Computed values

Cu3Ga3S2O4 in P-1; DFT-PBEsol; energy of mixing from CuGaO2 and CuGaS2 in the R-3m structure 71.20 meV/atom; hole mass (harmonic mean over directions) 2.183 m_e